Task: estimate the r2SCAN+U result for FeAsO₃ in C2/m.
Answer: net moment 0.00 μB/atom

Q: What does r2SCAN+rVV10 give for CdI in P-3m1?
A: The net moment is 0.00 μB/atom.

Q: What does r2SCAN give for YHf2B6 in P6/mmm?
A: The net moment is 0.00 μB/atom.

Q: What does r2SCAN give for V₁₇S₃₂ in P1̄?
A: The net moment is 0.43 μB/atom.